DFT results

According to RPBE//rev-vdW-DF2, CNH$_2$(a) → NH$_2$(a) + C(a) on the ruthenium (0001) surface has a forward barrier E$_a$,fwd, referenced to the adsorbed reactant of 1.38 eV. At the optB88-vdW//rev-vdW-DF2 level, the reaction AlF* → Al* + F* on Mo(110) (remark: the same calculation in rev-vdW-DF2 missed its lab check) shows a forward barrier E$_a$,fwd, referenced to the adsorbed reactant of 1.13 eV and an E$_{TS}$ relative to the gas-phase reactant of -1.36 eV. According to r²SCAN+rVV10//rev-vdW-DF2, the elementary step acacH* → acac* + H* on the (211) surface of rhodium (Hacac: acetylacetone (enol), acac: acetylacetonate) (remark: the same calculation in rev-vdW-DF2 missed its lab check; the slab's lower magnetic state isn't used) has a forward barrier E$_a$,fwd, referenced to the adsorbed reactant of 0.74 eV and an E$_{TS}$ relative to the gas-phase reactant of -1.69 eV.